* YMoN3 (yttrium molybdenum nitride) [Ama2, #40], +1.5% biaxial strain in the (010) plane, other dimensions held: AM05 calculated smallest direct gap 1.217 eV
* K2CaSn2S4 [C2/m]: r2SCAN0+SOC calculated smallest direct gap 2.404 eV